Simulation summary

Calculations on YNiP₂ (100) in I4̄m2, No. 119 (d_slab = 5.7 Å) with OFR2 (remark: doubtful: it includes the strain energy of another functional's geometry) yield a surface formation energy of 1.73 J/m2.
With DFT-HSE06, we obtain for the (110) surface of TiRh5Ga4 in P4/mmm (8.3 Å film) (remark: doubtful: it includes the strain energy of another functional's geometry) a surface formation energy of 1.64 J/m2.
Calculations on CaPtZnAl₂ (100) in I4mm, No. 107 (d_slab = 10.3 Å) with DFT-HSE06 (remark: doubtful: it includes the strain energy of another functional's geometry) yield a surface formation energy of 1.18 J/m2.
Calculations on YAgOSe (112̄0) in R3̄m, No. 166 (d_slab = 9.9 Å) with DFT-r2SCAN yield a surface formation energy of 0.59 J/m2.
With PET-MAD-S 1.6 (machine-learned potential), we obtain for CsRbPdS₂ (100) in Imm2, No. 44 (d_slab = 11.0 Å) a surface formation energy of 0.72 J/m2.
With r²SCAN+SOC, we obtain for Pt₄Pd₄Bi (100) in I4/mmm, No. 139 (d_slab = 4.2 Å) (remark: doubtful: it includes the strain energy of another functional's geometry) a surface formation energy of 1.75 J/m2.
Calculations on Mg₄SnSb (101) in P4/mmm, No. 123 (d_slab = 11.8 Å) with DFT-PBEsol yield a surface formation energy of 0.51 J/m2.
Calculations on Fe₂CoNi₄ (112̄0) in R3m, No. 160 (d_slab = 4.9 Å) with MEAM (force field) yield a surface formation energy of 2.11 J/m2.
Calculations on the (100) surface of Co3Ni8 in C2/m (3.8 Å film) with HSEsol (remark: doubtful: it includes the strain energy of another functional's geometry) yield a surface formation energy of 2.17 J/m2.
With DFT-PBEsol, we obtain for NbCo₂Ni (0001) in R3̄m, No. 166 (d_slab = 6.2 Å) a surface formation energy of 3.09 J/m2.
Calculations on Sc₄ZrNi₅ (101) in P4/mmm, No. 123 (d_slab = 9.2 Å) with DFT-r2SCAN yield a surface formation energy of 1.94 J/m2.
With r²SCAN+D4, we obtain for the (010) surface of MgHgZnTe3 in Cm (8.9 Å film) a surface formation energy of 0.34 J/m2.